Nb$_3$V$_2$Mo (Cmmm, #65) | r²SCAN | ρλ along the worst axis 20.3 ×10⁻¹⁶ Ω m²
LaPdCuAl$_2$ (P4/nmm, #129) | r²SCAN | La 5d PDOS at E$_F$ (states/eV/La atom) 1.17 | La 4f PDOS at E$_F$ (states/eV/La atom) 0.076 | Pd 4d PDOS at E$_F$ (states/eV/Pd atom) 0.31 | Cu 3d PDOS at E$_F$ (states/eV/Cu atom) 0.12 | Al 3p PDOS at E$_F$ (states/eV/Al atom) 0.65
Mn$_3$BrCl$_7$ (P3m1, #156) | r2SCAN+U+rVV10 | Mn 3d orbital occupancy per atom 5.1 | Mn 3d-band center vs. E$_F$ (occupied states) -3.92 eV | Br 4p orbital occupancy per atom 5.5 | Br 4p-band center vs. E$_F$ (occupied states) -2.17 eV | Cl 3p orbital occupancy per atom 5.5 | Cl 3p-band center vs. E$_F$ (occupied states) -2.80 eV
C6H14ClNO (P21) | r2SCAN+rVV10 | valence-band separation E$_{v1}$ − E$_{v2}$ 0.03 eV